{"compound": "Ti2MoAu", "space_group": "Ama2", "method": "r²SCAN", "remark": "doubtful: the average over energy may be far from the value at the Fermi level itself, and can even change the other way", "density of states within about 0.2 eV of the Fermi level [states/eV per atom]": 0.704}
{"compound": "In3Al5P6As2", "space_group": "R3m, no. 160", "method": "r²SCAN", "density [g/cm³]": 3.677, "mean distance to the nearest neighbour [Å]": 2.431, "lattice constant a [Å]": 4.016, "lattice constant c [Å]": 79.05, "mean distance from the As site to its 4 nearest neighbours [Å]": 2.491}
{"compound": "Zr2CuAl", "space_group": "I4/mmm, no. 139", "method": "PBEsol", "elastic Debye temperature [K]": 318.2}
{"compound": "chalcopyrite-type zinc silicon phosphide", "system": "(100) in-plane biaxial strain of +2%, no out-of-plane cell relaxation", "method": "DD-r²SCANH", "theoretical smallest direct gap [eV]": 2.172, "measured": "unstrained ZnSiP2 (I-42d): smallest direct gap 2.96 eV (300 K, electroreflectance)"}
{"compound": "Fe3GeAl2", "space_group": "P4/mmm, no. 123", "method": "PBEsol+SOC", "density of states within about 0.2 eV of the Fermi level [states/eV per atom]": 0.928, "largest spin moment on one atom [μB]": 0.617, "largest orbital moment on one atom, in size [μB]": 0.034}
{"compound": "HfIn5", "space_group": "Cmmm", "method": "PBEsol", "lowest optical phonon at the zone centre (negative if imaginary) [cm⁻¹]": 38.06}
{"compound": "Sc4Al3Ga", "space_group": "Cm, no. 8", "method": "PBEsol", "volume [Å³/atom]": 19.5}
{"compound": "IrCu3", "space_group": "Pmm2, no. 25", "method": "r²SCAN", "density [g/cm³]": 12.87, "mean distance to the nearest neighbour [Å]": 2.548, "lattice constant a [Å]": 2.672, "lattice constant b [Å]": 4.240, "lattice constant c [Å]": 4.361, "mean distance from the Ir site to its 12 nearest neighbours [Å]": 2.598}
{"compound": "IrSi2", "space_group": "Pnnm", "method": "optB88-vdW", "remark": "without LO-TO splitting", "highest zone-center phonon frequency [cm-1]": 451}
{"compound": "trigonal BaSi2", "space_group": "P-3m1", "system": "-2.25% biaxial strain in the (11-20) plane, other dimensions held", "method": "HSE06", "theoretical band gap [eV]": 0.00, "measured": "unstrained BaSi2 (Pnma): band gap 1.3 eV"}
{"compound": "ZrMoW2N2", "space_group": "Amm2", "method": "optPBE-vdW", "density of states within about 0.2 eV of the Fermi level [states/eV per atom]": 0.635}
{"compound": "Zn2Sn2S3Se", "space_group": "Cm, no. 8", "method": "HSE06", "volume [Å³/atom]": 25.3}